Calculated properties

compound	system	functional	bond length F-Br [Å]	height above the adsorbate-free surface's top heavy atom [Å]
low-cristobalite SiO2 (101) facet terminated by single silanols at 4.9/nm²	F atom (in a molecule with no bond to the surface; bonded to Br) of intact adsorbed BrF3, adsorbed at an areal density of 0.61/nm²	r2SCAN+rVV10	1.76	2.3